When a Cl atom (in a molecule with no bond to the surface; bonded to Si; one of 6 alike) of intact adsorbed Si2Cl6 on SiO₂ (amorphous, 4.1 surface OH per nm²) (0.69 nm⁻² coverage) is calculated with PBEsol ΔSCF on r²SCAN+rVV10 geometries (remark: its lab check passed, but had no case like this; one small patch, and a learned potential made the glass; the surface is metastable, as it has a lower form), the core-level Cl 2p3/2 binding energy (from the vacuum level of the adsorbate-free surface, calibrated to one measured line) is 205.77 eV.
When an O atom (bonded to 2 In and 1 Zn; 3.32 Å from the defect) at an O vacancy holding one H (charge -1; as H on metal; the missing O was bonded to 4 In; nearest metals In at 1.9 Å, In at 2.0 Å, In at 2.5 Å, In at 2.7 Å and Ga at 3.6 Å) in amorphous InGaZnO4 of low density (5.53 g/cm³) is calculated with r²SCAN (remark: such values missed their lab check; a learned potential made the glass; metals trap two of the electrons, and in HSE06 such forms are almost never as stable as charge +1; includes a lasting rearrangement of the glass), the quadrupole coupling C_Q of ¹⁷O is 4.65 MHz and the field-gradient asymmetry η is 0.07.
When the etch step *RuO2Cl + *Cl → RuO2Cl2(g) (the Ru is an adatom, and takes Cl from the terrace) on Ru(0001) with 1.0 Cl per nm² on its terrace (1.01 nm² cell) is calculated with RPBE//r²SCAN+rVV10 (remark: not checked against measurements; a structure isn't fully relaxed), the desorption energy of the gaseous product (from its lowest adsorbed form found) is 3.39 eV.
We ran ωB97X-D3(BJ) on gaseous MoO(Me-amd)⁺ (singlet, cation of: (N,N'-dimethylacetamidinato)oxomolybdenum) and found that its Hirshfeld charge on the Mo atom is 0.96 e, its Hirshfeld charge on the O atom is -0.26 e and its Hirshfeld charge on the N,N'-dimethylacetamidinato ligand is 0.29 e.
When the reaction C2H4(g) → C2H4* (addition to dangling bonds; one C atom bonds to the bare site) at a bare C atom on diamond (111) face with all other surface sites capped by H atoms (adjacent C-H group, surface supercell of 0.88 nm²) is calculated with r²SCAN+rVV10 (remark: this method missed its lab check on barriers; a barrierless path may exist), the activation barrier (from the adsorbed state) is 0.24 eV, the transition-state energy (relative to the separated reactants) is 0.05 eV, the reverse barrier is 0.67 eV and the overall barrier (largest rise from any state to a later one) is 0.24 eV.
We ran LAK + Landauer transport on Si at the Σ = 9 (221)[11̄0] symmetric tilt grain boundary in fcc Cu (substitutional at Cu site, 2.61 solute atoms/nm²) (remark: the same calculation in r2SCAN missed its lab check on pure metals' clean boundaries; may not be converged) and found that its specific resistance added to the clean boundary's is 0.053 fΩ m², its specific resistance is 0.308 fΩ m², its mean electron reflection probability is 25.9 % and its Landauer conductance per area is 0.8424 ×10¹⁵ S/m².
When the reaction O-H* + Hf(OtBu)4 → O-Hf(OtBu)3* + tBuOH (Hf(OtBu)4 = tetrakis(tert-butoxo)hafnium) at a full inhibitor layer of (dimethylamino)trimethylsilane (bound by SiMe3(NMe2) + H* → SiC3H9* + C2H7N; 2.5 per nm²) on a-HfO₂ with an OH site density of 6.7 sites/nm² (surface cell area 1.19 nm²) is calculated with HSE06-D3(BJ)//r²SCAN+rVV10 (remark: not checked against measurements; a surface atom is drawn up, over an unknown barrier; one patch of a glass that a learned potential made; the top may be a constrained point on the way into the layer), the transition-state energy (relative to the separated reactants) is 0.40 eV and the shift of the transition-state energy by the inhibitor (inhibited less uninhibited surface, each at its best site) is 2.53 eV.
When wurtzite-structure AlN alloyed with La at 8.33% cation-site occupancy, La atoms filling entire columns along c (Al₄₄La₄N₄₈ cell at its equilibrium lattice parameters) is calculated with PBEsol (remark: the same calculation in r2SCAN+rVV10 missed its lab check), the electromechanical coupling kt² is 3.6 %.
When the reaction Al(CH3)3(g) → Al(CH3)2* + CH3* (dissociative adsorption) at two bonded surface atoms (bare Si and bare Si) on Si(110) surface with all other surface sites capped by H (1.25 nm² supercell) is calculated with rev-vdW-DF2//r²SCAN+rVV10 (remark: not checked against measurements), the adsorption energy before reaction (negative if bound) is -0.75 eV and the reaction energy (from the separated reactants to the product) is -2.45 eV.
When polar orthorhombic (Pca21) HfO2 with uncompensated vacancies on 3.12% of the O sites ((111) film at -2% biaxial strain, Hf32O62 cell, uniform polarization reversal with oxygen crossing the cation planes, through Pbcm) is calculated with HSE06 on r²SCAN+rVV10 geometries (remark: not checked against measurements), the switching barrier is 158.9 meV per formula unit.
When *AlHBr → *AlBr + *H on Al₃Ti(110) (Al-terminated) is calculated with harmonic transition-state theory on RPBE//rev-vdW-DF2, the log10 of the forward rate constant in s⁻¹ (200 °C) is 10.0, the log10 of the forward rate constant in s⁻¹ (300 °C) is 10.6, the log10 of the forward rate constant in s⁻¹ (400 °C) is 11.0 and the log10 of the backward rate constant in s⁻¹ (300 °C, per site at unit coverages) is 11.4.
When the solution-phase equilibrium [AlF₂(H₂O)₄]⁺ ⇄ [AlF₂(OH)(H₂O)₃] + H⁺ (solvent: water) is calculated with PBE0-D3(BJ)/SMD//B3LYP-D4 with 12 explicit outer waters (remark: the same calculation in ωB97M-V/SMD missed its lab check; the method's mean absolute error on like measurements is 2.2 log units), the pKa at 25 °C is 5.5.